layered hexagonal (held flat) GaN with Mg on 8.33% of the cation sites and Nb on 4.17% of the cation sites, stress-free, one quasi-random Ga42Mg4Nb2N48 cell by HSE06 on r²SCAN+rVV10 geometries (remark: not checked against measurements) → ΔE vs. wurtzite (B4) 391.5 meV per formula unit
B1-phase AlN with Zn occupying 16.7% and Ta occupying 8.33% of cation sites, zero stress, one Al36Zn8Ta4N48 special quasirandom structure (SQS) by r2SCAN meta-GGA (remark: the same calculation in r2SCAN+rVV10 missed its lab check) → ΔE vs. wurtzite (B4) 374.8 meV per formula unit
B1-phase GaN with Zn occupying 8.33% and Zr occupying 8.33% of cation sites, zero stress, one Ga40Zn4Zr4N48 special quasirandom structure (SQS) by r2SCAN meta-GGA (remark: the same calculation in r2SCAN+rVV10 missed its lab check) → ΔE vs. wurtzite (B4) 745.4 meV per formula unit
B1-phase Al0.67Sc0.33N with Mg occupying 8.33% and Ti occupying 8.33% of cation sites, zero stress, one Al24Sc16Ti4Mg4N48 special quasirandom structure (SQS) by DFT (PBEsol) (remark: the same calculation in r2SCAN+rVV10 missed its lab check) → ΔE vs. wurtzite (B4) -58.9 meV per formula unit